Computed values

1. Ti3Nb2Ru5 (P-1): HSE06 electronic density of states near the Fermi level (within about 0.4 eV) 0.460 states/eV per atom